DFT results

| Compound | Method | Height of P above the clean surface's top atoms [Å] | Displacement of P from the lattice site [Å] | Distance from P to the nearest N [Å] | Bader charge of P [e] | Largest displacement of a host atom [Å] |
|---|---|---|---|---|---|---|
| P substituted for one Ti atom 4.2 Å below the TiN(100) surface | rev-vdW-DF2 | -4.49 | 0.32 | 1.76 | 1.99 | 0.19 |